| formula | symmetry | case | theory | remark | γ_surf [J m⁻²] |
|---|---|---|---|---|---|
| NiAl(112̄0) | P3m1, trigonal | 5.4 Å film | DFT (r2SCAN) | doubtful: it includes the strain energy of another functional's geometry | 1.8 |
| Ag₂CdGeSeTe₃(010) | Cm, monoclinic | 13.3 Å film | PBEsol+D3 | doubtful: it includes the strain energy of another functional's geometry | 0.6 |